[DFT-r2SCAN] Ag3RhBr6 in P21/c: atomic volume = 25 Å^3/atom
[DFT-r2SCAN] hexagonal Hf2S in P6_3/mmc, hexagonal: atomic volume = 19 Å^3/atom
[DFT-r2SCAN] orthorhombic Ga3IrSc3Ge2 in Ima2, orthorhombic: atomic volume = 18 Å^3/atom
[DFT-r2SCAN] orthorhombic AlLaSrO4 in Cmcm, orthorhombic: atomic volume = 13 Å^3/atom